compound	symmetry	functional	remark	net moment [μB/atom]
GaVO4	P3121	DFT-HSE06	-	0.00
Pt2InGe	Pmn21	DFT-r2SCAN	-	0.00
PdV2S6	P-31m	DFT-r2SCAN	the magnetic order is undecided	0.22
YCuNiS4	Pnma	r2SCAN+rVV10	-	0.00
IrSiO4	P21	DFT-r2SCAN	-	0.00
YNi2C2	Pm	DFT-r2SCAN	the magnetic order is undecided	0.11
chalcopyrite BeCN2	-	DFT-r2SCAN	-	0.00
YBeO2F	Pnma	DFT-r2SCAN	-	0.00
BiPtTiO6	P212121	HSE06+D3	-	0.00
SrInAlO4	P1	DFT-r2SCAN	-	0.00
Al3NTe3	P4/m	r2SCAN+rVV10	-	0.00
Cu3NiO6	Ibca	r2SCAN+U	-	0.09
CoSnF7	Imma	r2SCAN+U+rVV10	-	0.00
CuAuSe	C222	r2SCAN+rVV10	-	0.00
Ru3As2	P63/mmc	r2SCAN+rVV10	-	0.00
NbVO4F2	P3	r2SCAN+rVV10	-	0.00
NaGaTe2	Pna21	r2SCANh	-	0.00
Tm2Te	P63/mmc	DFT-PBEsol	4f moments left out; the magnetic order is undecided	0.32
LaV3O6	C2221	r2SCAN+U	-	0.00
ErNi2ScO5	P21/c	r2SCAN+U	4f moments left out	0.00
La2ZrO5	P21/c	DFT-r2SCAN	-	0.00
NiScGa2S5	R3m	r2SCAN+rVV10	-	0.00
KBa2Nb2MoO9	Cmcm	DFT-r2SCAN	-	0.00
W2Mo2Mn	Cmme	DFT-r2SCAN	the magnetic order is undecided	0.00